monoclinic Ge5Si7 in Cm, monoclinic, neutral germanium-site vacancy (site 2 of 5), 24-atom host supercell, Ge-rich regime / PBE / E_f: 2.7 eV
hexagonal CaCoAuAl9 in P-6m2, hexagonal, neutral cobalt-on-aluminum antisite defect (10-fold site), vs. pure elements, 24 atoms/cell / SevenNet-0 (machine-learned potential) / E_f: -0.4 eV